Task: estimate the BEEF-vdW on rescaled rev-vdW-DF2 geometries result for Ru(0001) with one top-layer Ru atom replaced by Ir (remark: the same calculation in rev-vdW-DF2 missed its lab check on pure metals).
Answer: E<sub>f</sub>(Ir_Ru) with respect to solid Ir and Ru -0.32 eV and segregation energy E<sub>seg</sub> with respect to the same type of site at a depth of 4.2 Å (negative if this site is favoured) -0.10 eV

Task: estimate the r²SCAN result for a H-for-Se substitution in MgZn<sub>7</sub>Se<sub>8</sub> (#216) (an ordered alloy, on the 16e site with 3 Zn + 1 Mg neighbours at a mean 2.47 Å).
Answer: H–Zn nearest-neighbour bond length for charge +1 1.69 Å, magnitude of the H displacement from its lattice site for defect charge +1 0.76 Å, H–Zn nearest-neighbour bond length for charge -1 1.59 Å and magnitude of the H displacement from its lattice site for defect charge -1 1.28 Å

Q: What does r²SCAN give for a substitutional Ga impurity next to a F interstitial in Ge-I (at the measured lattice, charge 0, C1 but nearly Cs symmetry, atom: the defect's F, with 1 Ge and 1 Ga as neighbours)?
A: The Einstein wavenumber ν̃_E in the stiffest direction with the remaining atoms held fixed is 529 cm^-1, the Einstein wavenumber along the intermediate principal axis (all other atoms fixed) is 201 cm^-1 and the lowest vibrational wavenumber from the single-atom partial Hessian (all other atoms frozen) is 93 cm^-1.

Q: What does optB88-vdW//rev-vdW-DF2 give for CH<sub>3</sub>I adsorbed on θ-CuAl<sub>2</sub>(101) (Al/Cu-terminated) (remark: the same calculation in rev-vdW-DF2 missed its lab check)?
A: The E<sub>ad</sub> (negative = bound) is -0.47 eV and the formation energy relative to CH<sub>4</sub>(g), HI(g) and H<sub>2</sub>(g) is 0.16 eV.

Task: estimate the DD-r2SCAN result for a substitutional C impurity next to a Na interstitial in diamond cubic Si (#227) (net spin 0 μB at charge +1 and 1 μB at charge 0) (remark: a lower electronic state was found; one charge is never the lowest (negative U); the pair isn't bound at some charges; from an extrapolated curve; such values missed their lab check).
Answer: lattice relaxation energy in charge state 0, starting from the relaxed structure of charge state +1 0.50 eV

Q: What does PBEsol ΔSCF on r2SCAN+rVV10 geometries give for a C atom (bonded to 3 H and C; 3.4 Å above the adsorbate-free surface's top heavy atom) of intact adsorbed AlEt3 on bare Co(0001) (coverage 1.19 per nm²) (remark: its lab check passed, but had no case like this; partly dissociated, with a bond stretched by over 18%; at best metastable, as a reacted form is lower)?
A: The BE(C 1s) relative to the Fermi edge with single-line experimental calibration is 284.45 eV.

Q: What does PBEsol at r2SCAN's lattice give for a C-for-O substitution next to a N-for-O substitution in sapphire (Al<sub>2</sub>O<sub>3</sub>) (charge 0, C1 symmetry)?
A: The N–C bond length at the defect is 1.536 Å.

Q: What does r2SCAN on HSE06 geometries give for a F-for-C substitution next to a vanadium-for-Si substitution in 4H-SiC (4H polytype, charge 0, spin 1, on the hexagonal site of Si and the quasi-cubic site of C, about Cs symmetry, nucleus: Si with 4 C at 1.86 to 1.89 Å, 3.05 Å from the atom with the most spin, mean of 2 alike)?
A: The spin-up minus spin-down electron count in the atom's Voronoi cell is 0.007 electrons.

Q: What does r2SCAN+rVV10 give for the band of the antisymmetric C-H stretch of CH3 bonded to Si (6 modes per cell) at the reacting site before the step O-SiMe3* + [AlMe2(OiPr)]2 → O-Al2Me3(OiPr)2* + SiMe4 (earlier: SiMe3(NMe2) binds at O-H and loses NMe2 as HNMe2) on low-cristobalite SiO<sub>2</sub>(101) (single-silanol coverage: 4.9 nm⁻²) (1.6 nm² cell)?
A: The average length of the stretching bonds is 1.095 Å and the longitudinal Cartesian force constant between the bonded atoms is 30.0 eV/Å².

Task: estimate the transition-state theory on HSE06-D3(BJ)//r2SCAN+rVV10 result for the reaction F* + H* → HF(g) (recombinative desorption) at facing atoms of two dimer rows (Si-F and Ge-H) on clean Si(001)-(2×1) apart from the reaction site (2.36 nm² cell) (remark: r2SCAN+rVV10 missed its lab check on barriers; a bare dimer is flat rather than buckled in some state; a spin crossing wasn't calculated; a state with two lone dangling bonds may have a lower, spin-polarized form).
Answer: log10 of the rate constant in s⁻¹ at 400 °C -8.6, log10 of the rate constant in s⁻¹ at 600 °C -3.5, log10 of the rate constant in s⁻¹ at 800 °C -0.3 and log10 of the rate constant in s⁻¹ at 1000 °C 1.8

Q: What does RPBE//rev-vdW-DF2 give for the reaction Ni(dmap)2* → Ni(CH3N(CH3)CH2C(CH3)O)(dmap)* + H* on Al-terminated NiAl(100) (dmap: 1-dimethylamino-2-propoxide) (remark: a bond is so stretched that an adsorbate may be little more than its pieces; the barrier may be too low, as DFT didn't follow the whole path)?
A: The E<sub>a</sub> from the adsorbed reactant is 1.29 eV.

Q: What does HSE06 give for an As vacancy in the interfacial region between HfO<sub>2</sub> and the In-terminated InAs(001) substrate (8.1 Å into the InAs from interface 1, the upper cation-terminated (001) face of InAs against HfO2, at a site bonded to 4 In) (remark: one site in one model)?
A: The total spin magnetization in charge state +3 is 0.00 μB and the shortest In···In separation across the vacancy, charge state +3 is 5.24 Å.

Task: estimate the LAK on r2SCAN geometries result for an O atom (bonded to 4 Zn; 3.13 Å from the defect) at interstitial H (charge -1; as a hydroxyl; nearest metals Zn at 2.4 Å, Zn at 2.6 Å, Zn at 2.6 Å, Zn at 2.6 Å and Zn at 2.7 Å) in non-crystalline Ga-Zn oxide of metal composition Ga:Zn = 1:2 (remark: such values missed their lab check; a learned potential made the glass; metals trap two of the electrons, and in HSE06 such forms are almost never as stable as charge +1; includes a lasting rearrangement of the glass).
Answer: oxygen-17 quadrupolar coupling C_Q 1.37 MHz

Q: What does HSE06 give for interstitial Mg in ZrSiO4 (I41/amd) (with the pure elements as reservoirs) (remark: a lower state may be missing; not checked against measurements)?
A: The energy of defect formation with the Fermi level at the gap centre is -0.40 eV, the most stable charge state with the Fermi level at midgap is 2 e, the charge-state +2 formation energy (E<sub>F</sub> at the VB maximum) is -6.86 eV, the charge-state +1 formation energy (E<sub>F</sub> at the VB maximum) is -1.61 eV and the charge-state 0 formation energy (E<sub>F</sub> at the VB maximum) is 3.75 eV.

Q: What does PBEsol give for N migration by the vacancy mechanism in wurtzite BeO (P63mc) (path: the lowest for long-range travel within one plane, on O's site, paired with a vacancy of O, charge -1) (remark: a rival form or path lies close; not checked against measurements)?
A: The lowest principal value of the elastic dipole difference, saddle point minus orientation-averaged ground state (positive = expansive) is 2.2 eV, the ΔP<sub>2</sub> (ΔP<sub>1</sub> ≤ ΔP<sub>2</sub> ≤ ΔP<sub>3</sub>), principal values of the saddle-point elastic dipole minus the orientation-averaged ground-state dipole, positive = expansive is 4.1 eV and the maximum eigenvalue of the elastic dipole difference P<sub>saddle</sub> − ⟨P<sub>gs</sub>⟩, with ⟨ ⟩ the average over orientations (positive = expansive) is 12.2 eV.

Task: estimate the TASK result for N on O's site near the interface of amorphous SiO2 on amorphous InGaZnO4 (0.3 Å into the amorphous SiO2 from interface 1, at a site bonded to 1 In + 1 Si + 1 Zn) (remark: one site in one model; a nearby site is lower; a lower state of another sort isn't counted; includes a wider rearrangement of the stack; not converged with the cell's size; an unsure charge correction; its depth differs with its charge; the same calculation in HSE06 missed its lab check).
Answer: effective correlation energy U_eff at charge state +4 -1.02 eV and effective correlation energy U_eff at charge state +3 0.92 eV

Task: estimate the r²SCAN result for an ordered alloy with tellurium at a site fraction x = 1/8 on the phosphorus sublattice of InP (#216) (neutral In8P7Te cell of symmetry F-43m, in tension along [111], other stresses relaxed).
Answer: strain perpendicular to both the pulling direction and [1-10] at 1% axial extension -0.3 %, strain perpendicular to both the pulling direction and [1-10] at 2.5% axial extension -0.7 %, strain perpendicular to both the pulling direction and [1-10] at 5% axial extension -1.3 %, strain perpendicular to both the pulling direction and [1-10] at 7.5% axial extension -1.9 %, strain perpendicular to both the pulling direction and [1-10] at 10% axial extension -2.3 % and strain perpendicular to both the pulling direction and [1-10] at 12.5% axial extension -2.6 %

Q: What does r2SCAN on HSE06 geometries give for Lu on Hf's site next to Lu on Hf's site in monoclinic HfO2 (P21/c) (charge -1, spin 1/2, about C1 symmetry, nucleus: O with 2 Hf at 2.01 to 2.03 Å and 1 Lu at 2.25 Å, 2.79 Å from the atom with the most spin) (remark: this charge is never the stable one; in a test radical the isotropic part was over 25% off the all-electron value)?
A: The a<sub>iso</sub>(¹⁷O) is -5.10 MHz and the anisotropic ¹⁷O hyperfine coupling constant b (A∥ = a + 2b) is -6.41 MHz.

Task: estimate the HSE06 result for an O-for-As substitution next to a Si-for-Al substitution in zinc blende AlAs (#216) (in its lowest form at each charge) (remark: the pair may not be bound; not checked against measurements).
Answer: formation energy relative to the unstrained crystal at -1.5% hydrostatic volume strain, charge +2, Fermi energy at the valence band edge -53 meV, formation energy relative to the unstrained crystal at +1.5% hydrostatic volume strain, charge +2, Fermi energy at the valence band edge 41 meV, formation energy shift for q = +2 at E<sub>F</sub> = E<sub>V</sub> under -2% in-plane biaxial strain on (001), energetically preferred orientation -103 meV, formation energy shift for q = +2 at E<sub>F</sub> = E<sub>V</sub> under +2% in-plane biaxial strain on (001), energetically preferred orientation 211 meV, change in defect formation energy at -1% strain under uniaxial stress along [110] for charge state +2, most favorable orientation, Fermi level at the VBM 10 meV and change in defect formation energy at +1% strain under uniaxial stress along [110] for charge state +2, most favorable orientation, Fermi level at the VBM 43 meV

Task: estimate the HISS result for the O-site F dopant in amorphous InGaZnO (In/Ga/Zn = 2/1/2) (mean over sites) (remark: a learned potential made the glass; not checked against measurements; a lower hop is often missed; one hop doesn't show how mobile it is).
Answer: lowest barrier to a single site-to-site hop of F, q = +1 1.59 eV

Task: estimate the HSE06 ΔSCF on r2SCAN+rVV10 geometries result for an O atom (bonded to C and Hf, and to Zr of the surface) of intact adsorbed Hf(MeCp)2Me(OMe) on hydroxylated monoclinic ZrO2(-111), with 4.5 bridging OH per nm² (coverage 0.75 per nm²) (remark: not checked against measurements).
Answer: core-level O 1s binding-energy shift (relative to O bonded to C and Hf in gaseous Hf(MeCp)2Me(OMe)) -0.59 eV

Q: What does transition-state theory with Eckart tunneling on ωB97M-V//ωB97X-D3(BJ) give for the ligand redistribution TaI<sub>5</sub>(g) + BCl<sub>3</sub>(g) → TaClI<sub>4</sub>(g) + BCl<sub>2</sub>I(g) (remark: not checked against measurements)?
A: The log10 of the high-pressure-limit rate constant (cm³ molecule⁻¹ s⁻¹) at 100 °C is -17.1, the log10 of the high-pressure-limit rate constant (cm³ molecule⁻¹ s⁻¹) at 200 °C is -16.7, the log10 of the high-pressure-limit rate constant (cm³ molecule⁻¹ s⁻¹) at 300 °C is -16.4 and the log10 of the high-pressure-limit rate constant (cm³ molecule⁻¹ s⁻¹) at 400 °C is -16.2.

Task: estimate the r²SCAN result for crystalline GaAlAs<sub>2</sub> (P-4m2) with 3.4×10²⁰ cm⁻³ of Si impurities at 1.56% As-site occupancy (ordered alloy, periodic array of neutral dopants, at the undoped r2SCAN lattice, no spin-orbit coupling) (remark: the same calculation in HSE06 missed its lab check).
Answer: energy upshift ΔE of the fundamental absorption edge 0.116 eV, hole optical mass 0.495 m_e and unscreened plasma frequency 0.976 eV

Task: estimate the RPBE at r2SCAN's lattice result for a Mg-for-Ti substitution next to a H interstitial in anatase (TiO<sub>2</sub>) (charge -1, C1 but nearly Cs symmetry, local vibrational mode: the highest of 2, mainly a stretch of O-H).
Answer: harmonic wavenumber ν̃ 3551 cm^-1

Q: What does ωB97M-V/SMD//B3LYP-D4 with 12 explicit outer waters give for the aqueous half-reaction [CuF4(H2O)2]⁻ + e⁻ ⇌ [CuF4(H2O)]²⁻ + H2O (remark: the method's mean absolute error on like measurements is 0.19 V)?
A: The E° vs SHE is 2.52 V.

Q: What does r2SCAN+rVV10//rev-vdW-DF2 give for N<sub>2</sub>H<sub>4</sub> on Ir(111) in the presence of preadsorbed Cp (1.9 × 10¹⁴ cm⁻²) (1.61 nm² cell) (remark: the same calculation in rev-vdW-DF2 missed its lab check on clean surfaces; the layer has a lower arrangement that the search missed; the clean surface's cell may differ in width)?
A: The ΔΔE_ads vs. clean surface (positive = weaker binding) is 0.40 eV.

Q: What does r2SCAN with HSE06 band edges + a hydrogenic model with r2SCAN's band mass give for a Se-for-As substitution in Ga<sub>7</sub>AlAs<sub>8</sub> (#216) (an ordered alloy, on the 16e site with 1 Al + 3 Ga neighbours at a mean 2.45 Å) (remark: spin-orbit coupling matters here, and is left out; this method missed its lab check)?
A: The ε(+/0) − E<sub>v</sub> is 1.48 eV and the E<sub>c</sub> − ε(+/0) is 0.01 eV.

Q: What does HSE06 on r2SCAN geometries give for Cd on Al's site at the threading mixed (a+c) dislocation in AlN (P63mc) (Burgers vector 1/3⟨11-23⟩, line along [0001], glide plane (1-100), lowest core structure found, one defect per 10.0 Å of line) (remark: not checked against measurements)?
A: The most stable charge state at the dislocation core with the Fermi level at mid-gap is -1 e, the lowest-formation-energy charge state in the bulk crystal, E<sub>F</sub> at midgap is -1 e, the charge transition level ε(0/-1) at the dislocation core, relative to the bulk VBM is 1.89 eV, the Fermi level above the bulk VBM at which the defect in the bulk changes between charge states +1 and 0 is 0.31 eV and the Fermi level above the bulk VBM at which the defect in the bulk changes between charge states 0 and -1 is 1.01 eV.

Task: estimate the optB86b-vdW on r2SCAN geometries result for an Ag interstitial in IrO<sub>2</sub> (#136) (remark: not checked against measurements).
Answer: dissolution energy of Ag, referenced to bulk Ag 5.68 eV

Task: estimate the PBEsol on rescaled r2SCAN geometries result for a free-standing 0.43 nm thick (100) film of W2N (I41/amd) (2 atomic layers, 300 K, current along [001]) (remark: not checked against measurements).
Answer: width-normalised ballistic conductance for a chemical potential shift of -0.2 eV 5.74 G₀/nm, width-normalised ballistic conductance for a chemical potential shift of -0.1 eV 5.55 G₀/nm, width-normalised ballistic conductance for a chemical potential shift of +0.1 eV 4.35 G₀/nm and width-normalised ballistic conductance for a chemical potential shift of +0.2 eV 3.55 G₀/nm

Q: What does r²SCAN give for the 12 Zn atoms in amorphous In-Ga-Zn oxide (In:Ga:Zn = 1:4:1) (defect-free, quenched sample 8) (remark: not checked against measurements; a learned potential made the glass)?
A: The initial-state Zn 1s core-level shift (CLS) from the mean binding energy of all Zn sites, averaged over the 8 with 4 O nearest neighbours is 0.07 eV and the initial-state Zn 1s core-level shift (CLS) from the mean binding energy of all Zn sites, averaged over the 4 with 5 O nearest neighbours is -0.14 eV.

Q: What does r2SCAN on r2SCAN+rVV10 geometries give for reacted Co(CO)3(NO) (split into C3CoO3 (on Si and Ti), N (on Si and Ti) and O (on Si and Ti)) on bare C54-TiSi2(001) (coverage 0.64 per nm²) (remark: the thin slab distorts; the surface is metastable, as it has a lower form; other products may be lower)?
A: The work function with the adsorbate present is 4.44 eV.